Computed values

Task: estimate the r²SCAN result for Ba4PtTi2O10 (Cmce, orthorhombic).
Answer: strongest IR peak position 522 cm⁻¹, intensity of the strongest infrared line 2764 km/mol, total infrared intensity 16741 km/mol and maximum polar LO phonon wavenumber 806 cm⁻¹

Q: What does r²SCAN+rVV10 and r²SCAN give for Ba2ZnSbAs (P21/m)?
A: The strongest IR peak position is 135 cm⁻¹, the intensity of the strongest infrared line is 318 km/mol, the total infrared intensity is 1194 km/mol and the maximum polar LO phonon wavenumber is 267 cm⁻¹.

Task: estimate the r²SCAN result for WO2(SeO3) (Cc, monoclinic).
Answer: strongest IR peak position 502 cm⁻¹, intensity of the strongest infrared line 1799 km/mol, total infrared intensity 9898 km/mol and maximum polar LO phonon wavenumber 1043 cm⁻¹

Q: What does r²SCAN+U and HSE06 give for CaWF6 (R-3, rhombohedral)?
A: The strongest IR peak position is 499 cm⁻¹, the intensity of the strongest infrared line is 1154 km/mol, the total infrared intensity is 2448 km/mol and the maximum polar LO phonon wavenumber is 632 cm⁻¹.